Computed values

compound & symmetry & theory & remark & volume [Å³/atom] \\
\hline
tetragonal MgMnSe$_2$ & P4/mmm, No. 123 & DFT-HSE06 & not the ground state & 20.5 \\